First-principles data

With DFT (PBEsol), we obtain for a tetragonal CaCo2As2(101) slab (space group I4/mmm, #139) (11.0-Å-thick slab) an electronic density of states near the Fermi level (within about 0.2 eV) of 0.693 states/eV per atom, a spin polarisation in the vicinity of the Fermi level of 8.47 % and a maximum local spin moment of 0.199 μ_B.
With r2SCAN+D3(BJ)-ATM, we obtain for the neutral point defect Sc(i) in monoclinic Y6ScAlN8 (space group P2/m, #10) (supercell of 32 atoms) a computed maximum bandgap in the neighbourhood of the Fermi energy of 0.694 eV and a computed energy gap between occupied and unoccupied states of 0.000 eV.